{"formula": "indium gallium oxide (amorphous, 2 In per 1 Ga)", "case": "O atom (of a hydroxyl; neighbours Ga at 1.99 Å (which has 5 O), Ga at 2.01 Å (6 O), In at 2.31 Å (6 O); H at 1.022 Å; 1.02 Å from the defect) at interstitial H (charge +1; as a hydroxyl; nearest metals Ga at 2.4 Å, Ga at 2.4 Å, Ga at 2.4 Å, In at 2.8 Å and In at 2.9 Å)", "xc": "r2SCAN with a full core hole", "remark": "such values missed their lab check; a learned potential made the glass", "O K-edge onset energy relative to that of the same atom in the defect-free cell [eV]": 1.48, "shift in the center of gravity of the O K-edge absorption relative to the same atom without the defect [eV]": 1.05}
{"formula": "LaSi₂", "sg": "#141", "case": "randomly distributed Si vacancies, 6.2 per 100 lattice sites, or 9% of the Si sites", "xc": "LDA on PBEsol geometries", "remark": "from only one cell", "density of states at the Fermi level [states/(eV atom)]": 0.46}
{"formula": "Cl on N's site beside a vacancy of N in free-standing monolayer h-BN", "xc": "HSE", "stable charge state at midgap Fermi level [e]": 0.00, "highest thermodynamically stable charge state [e]": 1, "lower end of the range of stable charges [e]": -1}
{"formula": "freestanding Hf₀.₅Zr₀.₅O₂ membrane with (010) faces and 6 cation layers, derived from the polar oIII polymorph (Pca2_1)", "case": "polar axis c, Hf and Zr in alternate planes, 2×1 cell, bare, doped with 1 Si for Hf per 53 Å² cell, dopants in the second cation layer", "xc": "r2SCAN+rVV10", "remark": "not checked against measurements", "average effective coordination number (ECN) of silicon atoms": 4.8, "mean Si bond distance [Å]": 1.713, "mean Si Bader charge [e]": 3.22, "average change in bond vectors far from the dopants [Å]": 0.04}
{"formula": "a shorted capacitor of polar (Pca21) ZrO2 (001) between Si-ended WSi2(001) electrodes", "case": "8 cation planes thick, tetragonal WSi2 strained to fit the film, abrupt single-domain model, polarization counted from cubic fluorite, polarized from bottom to top, with one O moved from the film's outermost layer into the electrode at the bottom interface, one per 53 Å², neutral cell", "xc": "r2SCAN+rVV10", "remark": "this method missed its lab check", "total-energy change for uptake of that oxygen atom by the electrode [eV]": 3.78}
{"formula": "HfSiO₄", "sg": "#141", "case": "Pb dopant on a Si site (Pb_Si)", "xc": "r²SCAN", "number of unpaired electrons in the +3 charge state": 1, "number of unpaired electrons in the +2 charge state": 0.0, "number of unpaired electrons in the +1 charge state": 1, "number of unpaired electrons in the 0 charge state": 0.0, "number of unpaired electrons in the -1 charge state": 1, "number of unpaired electrons in the -2 charge state": 0.0}
{"formula": "ligand redistribution MoH(O)₂F(g) + SiH₄(g) → MoH₂(O)₂(g) + SiH₃F(g)", "xc": "PBE0-D3(BJ)//ωB97X-D3(BJ)", "remark": "not checked against measurements", "H(products) − H(reactants) at 298 K [kJ/mol]": 32.4}
{"formula": "a-In–Ga–Zn–O with cation ratio In:Ga:Zn = 4:2:3", "case": "O atom (of those within 4 Å) whose 1s level changes most at interstitial H (charge -1)", "xc": "r2SCAN ΔSCF", "remark": "not checked against measurements; a learned potential made the glass; without the cell's charged background, about 0.2 eV higher per unit of positive charge; some sites include a lasting rearrangement of the glass; most sites probably have a lower form", "O 1s core-level shift (CLS) averaged over 24 sites and referenced to the mean O binding energy in the defect-free film [eV]": -0.34, "O 1s binding energy minus its mean over O atoms in the defect-free film, lowest of 24 sites [eV]": -1.13, "O 1s binding energy minus its mean over O atoms in the defect-free film, highest of 24 sites [eV]": 0.58}
{"formula": "one Ca adatom on free-standing 1L 1H-MoS₂ with one substitutional Re (Re_Mo)", "case": "where it lands, in a periodic sheet of 81 atoms", "xc": "HSE06+rVV10 on r2SCAN+rVV10 geometries", "ε_HOMO relative to E_vac on the atom's side [eV]": -3.73, "lowest unoccupied level relative to vacuum on the atom side [eV]": -3.20}
{"formula": "P63mc phase of InN incorporating 2.0×10²¹ C atoms per cm³ in place of 6.25% of its In atoms", "case": "periodic array of neutral dopants, at the undoped r2SCAN lattice, site symmetry m", "xc": "r²SCAN", "remark": "not checked against measurements; the host is distorted throughout the cell", "interatomic distance from C averaged over its first nearest neighbors (1NN) [Å]": 2.111, "minimum nearest-neighbour distance of C [Å]": 1.385, "largest distance from C to a nearest neighbor [Å]": 4.229, "C off-center displacement [Å]": 0.64, "average distance from the original host atom to its nearest neighbors before substitution [Å]": 2.163, "mean lattice strain Δa/a on cell relaxation [%]": -0.892}
{"formula": "bare W(110)", "case": "one impact of a neutral 5 eV Cl atom, incident along the normal, on a line that passes 0.87 Å from W at the top and 0.84 Å from W 2.1 Å below the top, slab at 0 K, at the moment of the greatest force on the projectile", "xc": "r2SCAN+rVV10 on r2SCAN geometries", "remark": "not checked against measurements; one trajectory, not a mean", "relative potential energy (reference: substrate at rest, projectile far from the surface) [eV]": 2.08}
{"formula": "gallium zinc oxide (amorphous, 1 Ga per 1 Zn)", "case": "Zn atom (bonded to 4 O; 3.55 Å from the defect) at interstitial H (charge +1; as a hydroxyl; nearest metals Zn at 2.3 Å, Zn at 2.3 Å, Ga at 2.4 Å, Zn at 2.5 Å and Ga at 3.0 Å)", "xc": "r²SCAN", "remark": "such values missed their lab check; a learned potential made the glass", "⁶⁷Zn quadrupole coupling constant (C_Q) [MHz]": 39.1, "EFG asymmetry parameter η": 0.20}
{"formula": "hydroxylated anatase TiO2(001), with 4.7 terminal OH per nm²", "case": "C atom (bonded to 2 H and 2 C; one of 4 alike) of intact adsorbed HexSH, coverage 0.78 per nm²", "xc": "PBEsol ΔSCF on r2SCAN+rVV10 geometries", "remark": "its lab check passed, but had no case like this; the real surface's full reconstruction is left out", "C 1s BE (vs. E_vac of the adsorbate-free surface, one-point calibration to experiment) [eV]": 289.82}
{"formula": "single Ru adatom at an A step (square microfacet) of Ru(0001) whose edge carries Mn in every third site", "xc": "GGA-PBEsol", "remark": "the same calculation in r2SCAN+rVV10 missed its lab check on barriers; a lower route may have been missed; the added element's arrangement is assumed", "hop barrier on the terrace at the top of the step [eV]": 0.746}
{"formula": "gallium zinc oxide (amorphous, 1 Ga per 5 Zn)", "case": "Zn atom (bonded to 4 O at 1.87 to 2.14 Å), defect-free, quenched sample 6", "xc": "r²SCAN", "remark": "such values missed their lab check; a learned potential made the glass", "⁶⁷Zn quadrupole coupling constant (C_Q) [MHz]": 34.4, "EFG asymmetry parameter η": 0.73}
{"formula": "Si₀.₅Ge₀.₅(100)-(2×1):Cl with one Cl per dimer atom", "case": "Cl atom (bonded to Si of the surface; Cl-surface Si 2.11 Å) of reacted Cl2 (split into 2 × Cl (on Si)), coverage 0.82 per nm²", "xc": "r2SCAN ΔSCF on r2SCAN+rVV10 geometries", "remark": "one random arrangement of the alloy; other products may be lower", "Cl 2p3/2 BE (vs. E_vac of the adsorbate-free surface, one-point calibration to experiment) [eV]": 204.71}
{"formula": "the aqueous cleavage of the Si-N bond of Si(CH2SiH3)(OH)2-NHSiH3 (a cluster model of SiCN) by OH⁻ with N(CH3)4⁺", "case": "3 further explicit waters, etchant at 1 mol/L, its parts already together, an alternative to the lowest path found, associative path", "xc": "r2SCAN-D4/SMD//B3LYP-D4", "remark": "this method missed its lab check; ωB97M-V's Si-N barriers are far below those from measured etch rates", "ΔG‡(25 °C, largest rise from reactants or any earlier minimum) [kJ/mol]": 66.8}
{"formula": "an extra La atom in amorphous SnO2", "case": "charge +3, Fermi level at mid-gap, mean over cells' lowest sites", "xc": "r²SCAN", "remark": "not checked against measurements; a learned potential made the glass", "E_sol (ref. bulk La) [eV]": -9.80, "solution energy with a gas-phase La atom as reference [eV]": -13.73}
{"formula": "B diffusion along the Σ3 (110) twist grain boundary in bcc Mo", "xc": "RPBE", "remark": "the same calculation in r2SCAN missed its lab check", "relative energy of substitutional B, referenced to the most stable B state there [eV]": 1.03, "excess energy of B on an interstitial site over the most favorable B configuration there [eV]": 0.00}
{"formula": "Zr at one Ti site 0.2 Å deep in the TiN(100) slab", "xc": "RPBE on rescaled rev-vdW-DF2 geometries", "remark": "the same calculation in rev-vdW-DF2 missed its lab check on pure metals", "substitutional formation energy E_form (Zr supplied by solid zirconium, Ti removed to solid titanium) [eV]": -0.12, "segregation energy relative to the equivalent site 4.2 Å below the surface (negative if this site is favored) [eV]": -0.56}
{"formula": "bare monoclinic HfO₂(1̄11)", "case": "reaction InMe3 → InMe2* + Me* (dissociative adsorption), 1.31 nm² cell", "xc": "HSE06-D3(BJ)//r2SCAN+rVV10", "remark": "the saddle may be that of another motion", "calculated electronic gap of the thin slab model with its surface states in the TS structure [eV]": 4.55}
{"formula": "single N adatom on one-layer MoSe₂", "xc": "r2SCAN+rVV10", "nearest-neighbour distance to Se at the saddle point for the most facile hop [Å]": 1.76, "adatom z coordinate at the saddle point of the easiest hop, with the clean surface's topmost atom at z = 0 [Å]": 0.11, "atoms-in-molecules (AIM) charge at the saddle point of the minimum-barrier hop [e]": -1.05, "adatom spin moment magnitude (Hirshfeld) at the lowest-barrier hopping saddle point [μ_B]": 0.46}
{"formula": "gallium zinc oxide (amorphous, 5 Ga per 1 Zn)", "case": "O atom (bonded to 2 Ga and 1 Zn at 1.83 to 2.02 Å), defect-free, quenched sample 8", "xc": "r²SCAN", "remark": "such values missed their lab check; a learned potential made the glass", "oxygen-17 quadrupolar coupling C_Q [MHz]": 5.46, "EFG asymmetry parameter η": 0.41}
{"formula": "Ge(100)-(2×1), with one H on each dimer atom, after adsorbing 0.8 HCl per nm²", "case": "reaction HCl(g) → HCl(surface, split or whole), 1.28 nm² cell", "xc": "rev-vdW-DF2//r2SCAN+rVV10", "remark": "r2SCAN+rVV10 missed its lab check on metals; a rebuilt layer, which a real surface needn't reach", "avg. reaction energy, zero to current coverage [eV]": -0.60}
{"formula": "4H-SiC", "sg": "P63mc", "case": "Mg on Si's site next to P on C's site, 4H polytype, charge 0, spin 1/2, on the quasi-cubic site of C and the quasi-cubic site of Si, about Cs symmetry", "xc": "PBEsol on HSE06 geometries", "spin population summed over all C atoms [electrons]": 0.86, "spin population summed over all Mg atoms [electrons]": 0.04, "spin population summed over all P atoms [electrons]": 0.02, "spin population summed over all Si atoms [electrons]": 0.08}
{"formula": "transition state 1 of the Ti(OH)₃-OTi(OH)₃ + HF₂⁻ reaction in water (Ti–O scission, cluster model of TiO₂)", "case": "no further explicit waters, etchant at 1 mol/L, a path on which the metal first binds the new group; at this point: Ti-F forms and H transfer", "xc": "B3LYP-D4/C-PCM", "Ti–O(leaving group) distance [Å]": 1.821, "imag. freq. (abs. value) [1/cm]": 99, "forming Ti–F bond distance [Å]": 2.633, "angle between the forming bond and the leaving-group bond [°]": 80}
{"formula": "Zn2SnO4 (P4122) with Zr on 6.25% of the Zn sites (1.5×10²¹ cm⁻³)", "case": "periodic array of neutral dopants, site beside 6 O, at the undoped r2SCAN lattice, site symmetry 2, no spin-orbit coupling", "xc": "r²SCAN", "remark": "not checked against measurements; another form is close in energy, and other methods may prefer it", "n/ND": 2}
{"formula": "the reaction SiBrCH3* → CH3* + SiBr* on Si-terminated HfSi(210) (axes b < c < a)", "xc": "RPBE//rev-vdW-DF2", "reaction barrier measured from the adsorbed reactant [eV]": 1.33}
{"formula": "one B atom interacting with a free-standing 1H-WS₂ monolayer containing one V_S on its top face", "case": "where it lands from above", "xc": "rev-vdW-DF2 on r2SCAN+rVV10 geometries", "net magnetic moment [μ_B]": 1}
{"formula": "vitreous TeO₂", "case": "reaction Te-O + NH3 → Te-NH2 + H-O of one molecule with one Te-O bond, at one 1.84 Å bond picked for a low transition state, with the attacked Te bonded to 4 O, and the leaving O to 1 Te, in the product", "xc": "r2SCAN+rVV10", "remark": "a learned potential made the glass; the attacked bond doesn't fully break", "separation between the Te under attack and the departing O [Å]": 2.02, "r(Te_attacked–N_molecule) [Å]": 2.09, "distance of the transferred hydrogen atom from the molecule's nitrogen atom [Å]": 2.19, "d(O_leaving–H_transferred) [Å]": 0.97}
{"formula": "amorphous Si₂N₂O (NH₂: 1.7 nm⁻², OH: 3.4 nm⁻², NH: 3.4 nm⁻²)", "case": "Zr atom (bonded to 4 Cl, and to 2 N of the surface) of intact adsorbed ZrCl4, coverage 0.85 per nm²", "xc": "HSE06 ΔSCF on r2SCAN+rVV10 geometries", "remark": "not checked against measurements; one small patch, and a learned potential made the glass; the surface is metastable, as it has a lower form; less sure for a transition metal in a compound", "Zr 3d5/2 CLS relative to Zr coordinated to 4 Cl in an isolated ZrCl₄ molecule [eV]": -1.92}
{"formula": "C", "sg": "#227", "case": "vacancy-B pair (V_C–B_C), net spin 2 μB at charge -1 and 1 μB at charge -2", "xc": "DD-r2SCAN + one-dimensional multiphonon theory with HSE06 coupling", "remark": "the pair isn't bound at some charges; from an extrapolated curve; other routes probably dominate; such values missed their lab check badly, and real capture can be far faster", "σn(T = 300 K) for direct multiphonon capture of an electron at a defect of charge -1 [cm²]": 1.6e-24}